Crystal, Symmetry, Case, Method, Remark, Result
GaAs (gallium(III) arsenide), "F-43m, cubic", "Li occupying an interstitial site at an APB on the (110) plane, after an in-plane translation from the ideal structure, charge state +1, relative to its most stable bulk site", HSE06 on r²SCAN geometries (VASP), not checked against measurements, "segregation energy at a site with 1 gallium and 3 arsenic neighbours, 1.0 Å from the fault centre 0.045 eV; E_site at d = 5.0 Å from the fault center (next to 4 As) -0.013 eV"
α-cristobalite SiO2(101) with 4.9 single silanols per nm², -, "V atom (in C6H14O3V; bonded to 3 O, and to O of the surface) of the adsorbed product of the step O-H* + VO(OiPr)3 → O-VO(OiPr)2* + iPrOH, coverage 0.61 per nm²", HSE06 ΔSCF on r²SCAN+rVV10 geometries, "its lab check passed, but had no case like this; its calibration, in a metal, may not carry over; the product may have lower forms; less sure for a transition metal in a compound", "V 2p3/2 core-level binding energy (CLBE, from the surface's pre-adsorption vacuum level, aligned to one measured peak) 523.23 eV"
"orthorhombic Hf0.5Zr0.5O2 slab between the (111) surfaces of two TiN electrodes, with a further 5.6 O atoms per square nanometre", -, "F on O's site (1.3 Å outside the electrode's outer plane that the polarization points away from; nearest its centre are F at 0.0 Å, Zr at 2.2 Å and Ti at 2.3 Å) in a stack", PBEsol on r²SCAN geometries, atoms' shifts narrowly missed their lab check; one small model of the interface; the oxide has a head-to-head domain wall, defect-induced initial-state O 1s binding-energy shift averaged over 2 atoms 3.0 Å from the defect center 0.06 eV; defect-induced initial-state N 1s binding-energy shift averaged over 2 atoms 3.0 Å from the defect center -0.03 eV; defect-induced initial-state O 1s core-level shift for one atom 3.1 Å from the defect center 0.05 eV; defect-induced initial-state Zr 3d core-level shift for one atom 3.2 Å from the defect center 0.01 eV
antipolar Pbca Hf0.5Zr0.5O2 (100) slab in vacuum (6 cation layers), -, "Miller indices referred to a 10.0 × 5.2 × 5.1 Å cell, alternating Hf and Zr planes, 2 O replaced by NH per 27 Å² cell on each surface", HSE06 on r²SCAN+rVV10 geometries, not checked against measurements; sensitive to the arrangement of H; the k-mesh can miss a band edge, IP (average of both sides) 6.23 eV; electron affinity χ (two-surface average) 1.58 eV; calculated bandgap energy (counting any surface states) 4.65 eV
gas-phase dissociation CH2NMe2⁻ → MeN=CH2 + CH3⁻, -, parent molecule: dimethylaminomethyl radical, ωB97M-V//ωB97X-D3(BJ), not checked against measurements; the ion is at best metastable, reaction energy for dissociation at 0 K 0.49 eV
"grain-boundary H in fcc Cu (Σ13 symmetric tilt, plane (320), axis [001])", -, "interstitial segregant, 1.45 atoms/nm² of boundary", r²SCAN + Landauer transport, this method missed its lab check on pure metals' clean boundaries; may not be converged, change in specific resistance relative to the clean grain boundary 0.019 fΩ m²; area-normalized resistance 0.136 fΩ m²; mean probability of electron backscattering at the interface 13.7 %; Landauer conductance divided by cross-sectional area 1.006 ×10¹⁵ S/m²
an isolated pair of neutral Mg and Os atoms, -, "lowest electronic state found, classical scattering by the repulsive part of the potential, Mg striking Os at rest, by laboratory energy", scalar-relativistic r²SCAN, not checked against measurements, nuclear stopping cross section per target atom at a projectile energy of 113 eV 85.3 eV Å²; nuclear stopping cross section per target atom at a projectile energy of 338 eV 155 eV Å²; nuclear stopping cross section per target atom at a projectile energy of 1128 eV 267 eV Å²; nuclear stopping cross section per target atom at a projectile energy of 3383 eV 403 eV Å²
Pca2_1 ZrO2:Si (6.25% of cation sites) with the dopants placed in successive adjacent cation planes perpendicular to the polar phase's c axis, -, "stress: 0, cell: Zr30Si2O64, polarization reversal path: lowest found without constraints, formula units switched: 32", r2SCAN meta-GGA, not checked against measurements; the path passes a structure below both polar states, switching barrier Eb 0.4 meV per formula unit